With HSE06, we obtain for a Rh_Al center in alpha-Al₂O₃ (charge -1, spin 1/2, about C1 symmetry, nucleus: O with 3 Al at 1.82 to 1.98 Å and 1 Rh at 2.07 Å, 2.07 Å from the atom with the most spin) an isotropic ¹⁷O hyperfine coupling a of -13.5 MHz, an axial ¹⁷O hyperfine coupling b (A∥ = a + 2b) of -2.62 MHz, a quadrupole coupling eQVzz/h of ¹⁷O of 2.62 MHz, a field-gradient asymmetry η of 0.70, a net spin on the atom (in its Voronoi cell) of 0.011 electrons and a net s spin on the atom (in its PAW sphere) of 0.001 electrons.
Calculations on Rh on Zr's site in monoclinic ZrO2 in P21/c (charge +2, spin 3/2, about C1 symmetry, nucleus: O with 4 Zr at 2.16 to 2.32 Å, 4.81 Å from the atom with the most spin) with PBEsol on HSE06 geometries (remark: a lower, rearranged state exists) yield an isotropic ¹⁷O hyperfine coupling a of -1.30 MHz, an axial ¹⁷O hyperfine coupling b (A∥ = a + 2b) of -1.64 MHz, a quadrupole coupling eQVzz/h of ¹⁷O of -0.76 MHz and a net spin on the atom (in its Voronoi cell) of 0.029 electrons.
Calculations on W on Hf's site next to interstitial O in monoclinic HfO2 in P21/c (charge +1, spin 1/2, about C1 symmetry, nucleus: O with 3 Hf at 2.03 to 2.17 Å, 2.58 Å from the atom with the most spin) with DD-PBE0 on HSE06 geometries (remark: this charge is never the stable one) yield an isotropic ¹⁷O hyperfine coupling a of -6.52 MHz, an axial ¹⁷O hyperfine coupling b (A∥ = a + 2b) of -4.90 MHz and a net spin on the atom (in its Voronoi cell) of 0.027 electrons.